{"formula": "vapor-phase conversion of GaF₃ and SiCl₄ into GaClF₂ and SiCl₃F by exchange of ligands", "xc": "ωB97X-D3(BJ)", "Ga-F distance (reacting bond in the first reactant) [Å]": 1.73, "Ga-F Mayer bond order (reacting bond in the first reactant)": 1.06, "Hirshfeld charge on the Ga in the first reactant [e]": 0.83, "Si-Cl distance (reacting bond in the second reactant) [Å]": 2.02, "Si-Cl Mayer bond order (reacting bond in the second reactant)": 1.25, "Hirshfeld charge on the Si in the second reactant [e]": 0.34}